Calculated properties

r2SCAN+rVV10 run on amorphous La2Si2O7, reaction La-O + H2S → La-SH + H-O of one molecule with one La-O bond, at one 2.51 Å bond picked as typical, with the attacked La bonded to 8 O, and the leaving O to 1 Si and 3 La at angles of 103°, 106° and 118° to the bond (remark: this method missed its lab check on reaction energies; a learned potential made the glass; other bonds change too; the search is unsure in glasses with a metal; the molecule splits at another bond first; the attacked bond doesn't fully break; counted from a lower form of the glass) finished: energy change on reaction, starting from the free gas and the gas-free glass (negative when favoured) = 0.69 eV
r2SCAN+rVV10 run on AlN(10-10) with one OH on each top Al and one H on each top N, after 1.1 OH per nm² are replaced by Br, 0.93 nm² surface cell (remark: from a provisional projection; the starting surface has a lower form) finished: avg. ICOHP (Al–N back bonds, intact), before modification, surface Al binding 1 added Br = -5.43 eV, avg. ICOHP (Al–N back bonds, intact), after modification, surface Al bound to 1 added Br = -5.47 eV
r2SCAN meta-GGA run on amorphous indium gallium zinc oxide with an atomic ratio of In:Ga:Zn = 2:1:1, Ga atom (bonded to 4 O; 3.58 Å from the defect) at an O vacancy holding one H (charge -1; as H on metal; the missing O was bonded to 1 In, 1 Ga and 1 Zn; nearest metals Ga at 1.5 Å, In at 1.9 Å, Zn at 2.4 Å, Ga at 3.4 Å and Ga at 3.6 Å) (remark: such values missed their lab check; a learned potential made the glass; it may ionize in a larger cell; metals trap two of the electrons, and in HSE06 such forms are almost never as stable as charge +1; the sign means little, as η is near 1) finished: ⁷¹Ga QCC (C_Q) = -8.8 MHz, quadrupolar asymmetry parameter η_Q = 0.93
HSE06 on r2SCAN+rVV10 geometries run on layered hexagonal (held flat) AlN with O on 6.25% of the anion sites and compensating vacancies on 2.08% of the cation sites, clamped to the wurtzite phase's (0001) plane at +3% biaxial strain, Al47N45O3 cell (remark: not checked against measurements) finished: top of the valence band relative to that in the wurtzite film after aligning at the anion sites = 0.34 eV, conduction band offset (this phase's CBM minus the wurtzite film's, aligned on the anions) = 0.92 eV
HSE06 on r2SCAN geometries run on amorphous indium gallium zinc oxide with an atomic ratio of In:Ga:Zn = 10:1:1, O atom (bonded to 3 In and 1 Ga; 3.93 Å from the defect) at an O vacancy with one H 2.6 Å away (charge -1; as H on metal; the missing O was bonded to 3 In; the metals nearest to the vacant site are In at 1.9 Å, In at 2.2 Å, In at 2.3 Å, In at 2.9 Å and Zn at 3.2 Å) (remark: such values missed their lab check; a learned potential made the glass; it may ionize in a larger cell; metals trap two of the electrons, and in HSE06 such forms are almost never as stable as charge +1) finished: ¹⁷O quadrupole coupling C_Q (eQV_zz/h) = 1.58 MHz
HSE06 on r2SCAN geometries run on amorphous In-Zn-O with In:Zn = 2:1, O atom (bonded to 2 In and 2 Zn; 2.81 Å from the defect) at an O vacancy holding two H (charge 0; as two H on metals; the missing O was bonded to 2 In and 2 Zn; nearest metals Zn at 2.1 Å, In at 2.3 Å, In at 2.5 Å, In at 3.0 Å and Zn at 3.3 Å) (remark: such values missed their lab check; a learned potential made the glass; includes a lasting rearrangement of the glass; the sign means little, as η is near 1) finished: ¹⁷O quadrupole coupling C_Q (eQV_zz/h) = -2.95 MHz
r2SCAN meta-GGA run on monoclinic HfO2 (space group P21/c), lithium–strontium defect pair (Li_i–Sr_Hf), ground-state structure at each charge state q (remark: not checked against measurements) finished: relaxation volume for q = -1, E_F at the VBM = 17.2 Å3, charge-state -1 relaxation volume, Fermi level pinned to the conduction band edge = 16.3 Å3, dΔE_f/dε for (001) in-plane biaxial strain (positive in tension), q = -1, ε_F = 0 at the VBM = -328 meV/%, formation energy strain slope, uniaxial tension ∥ [100], q = -1, E_F − E_VBM = 0 = -163 meV/%
HSE06-D3(BJ)//r2SCAN+rVV10 run on (100) crystal face of the δ form of ZnCl2, ligand transfer Cl* + Hacac → acac* + HCl, which hands acac to a top Zn atom (originally bonded to 4 Cl), 1.82 nm² surface cell (remark: not checked against measurements; the product has a lower form) finished: reaction energy from the separated reactants to the separated products = 0.91 eV, desorption energy of the volatile product = 0.32 eV
r2SCAN meta-GGA run on amorphous In-Zn-O with In:Zn = 1:1, In atom (bonded to 5 O; 3.08 Å from the defect) at interstitial H (charge -1; as a hydroxyl; nearest metals Zn at 2.5 Å, Zn at 2.5 Å, In at 2.6 Å, In at 2.9 Å and In at 3.1 Å) (remark: such values missed their lab check, which had only other elements; a learned potential made the glass; it may ionize in a larger cell; metals trap two of the electrons, and in HSE06 such forms are almost never as stable as charge +1; includes a lasting rearrangement of the glass) finished: ¹¹⁵In NMR quadrupolar coupling parameter C_Q = 241 MHz, quadrupolar asymmetry parameter η_Q = 0.34
r2SCAN+rVV10 run on rearranged form of bare β-Si3N4(0001), after adsorbing 4.7 HF per nm², removal of one surface atom as NH3(g), 1.50 nm² cell (remark: not checked against measurements; a rebuilt layer, which a real surface needn't reach; an upper bound) finished: ΔE_rem (minimum over sites found, any ligands supplied by the surface) = 6.20 eV
HISS run on tetragonal TiSrO3 (space group I4/mcm), titanium-site vacancy (V_Ti), spin magnetic moments of 1 and 0 μB in charge states -3 and -4, respectively (remark: one charge is never the lowest (negative U); depends on the cell's size; may include a distortion of the host itself; such values missed their lab check) finished: vertical photoluminescence energy for electron capture at charge -3 = 1.14 eV, Franck-Condon photoionization energy for hole release from charge -3 = 2.91 eV
HSE06 on r2SCAN geometries run on amorphous indium gallium zinc oxide with an atomic ratio of In:Ga:Zn = 2:3:1, O atom (bonded to 1 In, 2 Ga and 1 Zn; to 1 In and 3 Ga without the defect; 2.59 Å from the defect) at an O vacancy with one H 3.9 Å away (charge -1; as H on metal; the missing O was bonded to 1 In, 2 Ga and 1 Zn; the metals nearest to the vacant site are Zn at 1.5 Å, Ga at 1.8 Å, Ga at 2.1 Å, Zn at 2.6 Å and In at 3.6 Å) (remark: such values missed their lab check; a learned potential made the glass; metals trap two of the electrons, and in HSE06 such forms are almost never as stable as charge +1; the sign means little, as η is near 1) finished: ¹⁷O quadrupole coupling C_Q (eQV_zz/h) = 4.62 MHz
optB88-vdW on rev-vdW-DF2 geometries run on bare WC(0001), ending in W, ordered monolayer of the thiol C18H38S (R-SH → RS* + ½ H2, R = octadecyl), 5.47 molecules per nm², 2 per cell (remark: this kind of calculation missed its lab check; such changes were mostly too negative; noisy by about 0.05 eV) finished: overlayer-induced change in work function ΔW = -2.42 eV
ωB97X-D3(BJ) run on ligand exchange Ni(acac)2 + SiCl4 → Ni(acac)Cl + SiCl3OC(CH3)(CHC(CH3)(O)) in the gas phase, acac: acetylacetonate finished: bond distance d(Si–Cl) (reactant 2, reacting bond) = 2.02 angstrom, Mayer bond order of the reacting Si-Cl bond in the second reactant = 1.25, net atomic charge of Si in the second reactant from Hirshfeld analysis = 0.34 e
GGA-PBEsol run on Ir (space group Fm-3m), step along [001] on the (110) surface, unreconstructed, one layer high, from the vicinal (650) surface with terraces 14.9 Å wide finished: relaxation-induced lowering of the step energy E_step per repeat unit along the edge = 69 meV, excess broken bonds over the flat terrace per repeat unit of the step edge (bond length ≤ 3.25 Å) = 1, unit cell length along the step edge = 3.84 angstrom, height of the surface step = 1.36 angstrom
r2SCAN+rVV10 run on a single Cl adatom on W(211) (remark: this method missed its lab check on barriers; the program warned about an electronic state; the slab's magnetism may be an artefact) finished: lowest hopping diffusion barrier = 0.504 eV, hopping barrier in the direction with the second-lowest diffusion barrier = 1.059 eV
HSE06 on r2SCAN+rVV10 geometries run on polar Pca2₁ phase of ZrO2 with 6.25 cat.% Ge and 6.25 cat.% Ti, cell relaxed to zero stress, single Zr28Ge2Ti2O64 SQS, all units switched together via the tetragonal structure (remark: not checked against measurements; the polar phase is strongly distorted) finished: polarization switching barrier = 24.6 meV per formula unit
GGA-PBEsol run on S diffusion along the coincidence interface of Cu(111) with Ta-terminated trigonal Ta2N(0001), matched at 13:9 surface cells, rotated by 13.9°, Ta2N strained by -1.2% and -1.2% (remark: the same calculation in r2SCAN missed its lab check; an idealized interface) finished: activation energy for diffusion along [-101] (including any defect formation energy) = 1.62 eV, activation energy for diffusion along [1-21] (including any defect formation energy) = 1.62 eV, activation energy in the easiest direction minus the bulk value = 0.00 eV, difference between grain-boundary and bulk activation energies plus segregation energy (lowest-barrier direction) = -0.95 eV
ωB97M-V//ωB97X-D3(BJ) run on oxidative-addition intermediate for RhCl(PF3)(g) + SiHCl3(g) → RhH(SiCl3)Cl(PF3)(g), spin triplet, original bonds retained alongside the new ones (remark: not checked against measurements) finished: relative enthalpy ΔH at 298 K (isolated reactants taken as zero) = -41.2 kJ mol⁻¹
a mean-field microkinetic model on RPBE//rev-vdW-DF2 (worse than guessing on published processes) run on thermal ALD of CoAl on Al/Co-terminated CoAl(110) using Co2(CO)8, AlI3 and H2 in sequence, doses: 10 Pa for 2 s then 100 Pa for 10 s then 100 Pa for 10 s, with 5 s purges (remark: this model missed its lab check; growth from the precursor alone may be false; the model has no sink for the precursor's carbon, so any that stays limits growth; unlimited, CVD-like growth from an endless supply of gas, off the film's composition, with solid Al2O3 favoured) finished: net Al atom uptake per ALD cycle at 100 °C = 0.00 atoms/nm², net Co atom uptake per ALD cycle at 100 °C = 1600 atoms/nm²
DD-PBE0 on r2SCAN geometries run on excess Zn atom in BPSG with B:P:Si = 3:2:14, E_F halfway between the valence and conduction band edges (remark: not checked against measurements; the glass is a bond-switching model; no lower charge was tried) finished: lowest-energy charge state = 2 e
LAK on r2SCAN geometries run on amorphous indium gallium zinc oxide with an atomic ratio of In:Ga:Zn = 1:1:4, O atom (bonded to 4 Zn; 2.82 Å from the defect) at an O vacancy with one H 2.9 Å away (charge -1; as H on metal; the missing O was bonded to 4 Zn; the metals nearest to the vacant site are Zn at 1.1 Å, Zn at 1.6 Å, Zn at 2.2 Å, Zn at 3.2 Å and Zn at 3.3 Å) (remark: such values missed their lab check; a learned potential made the glass; metals trap two of the electrons, and in HSE06 such forms are almost never as stable as charge +1; includes a lasting rearrangement of the glass; the sign means little, as η is near 1) finished: ¹⁷O quadrupole coupling C_Q (eQV_zz/h) = 0.81 MHz
PBEsol on r2SCAN+rVV10 geometries run on wurtzite-phase Al0.67Sc0.33N (0001) layer between two grounded Ti-terminated TiN (111) contacts, 8 cation planes thick, ordered alloy with zigzag chains of the rarer cation, rock-salt TiN strained to fit the film, abrupt single-domain model, with W in place of the metal of the electrode's first plane at its top interface, at the bottom electrode (remark: the same calculation in r2SCAN+rVV10 missed its lab check; the electrode is strained by up to 5.6%; an electrode reconstructed; includes any change in the interface's bonding) finished: electron barrier change ΔΦ_n upon polarization switching (away from the electrode minus toward it) = -0.91 eV
r2SCAN meta-GGA run on amorphous indium gallium zinc oxide with an atomic ratio of In:Ga:Zn = 3:1:2, metal with a share of the trapped electrons at an O vacancy (charge 0) (remark: such values missed their lab check, which had only other elements; a learned potential made the glass; some sites may ionize in a larger cell; some sites include a lasting rearrangement of the glass) finished: site-averaged magnitude of C_Q for ¹¹⁵In (31 sites with In in that position) = 231 MHz, lower end of the range of ¹¹⁵In C_Q magnitudes at 31 indium sites = 96 MHz, ¹¹⁵In nuclear quadrupole coupling constant C_Q (absolute value, maximum over 31 indium sites) = 562 MHz, ¹¹⁵In C_Q magnitude std. dev. (1σ, 31 In sites) = 105 MHz, unsigned ¹¹⁵In QCC (C_Q), avg. of the 6 sites with In–O CN of 3 = 314 MHz, unsigned ¹¹⁵In QCC (C_Q), avg. of the 14 sites with In–O CN of 4 = 233 MHz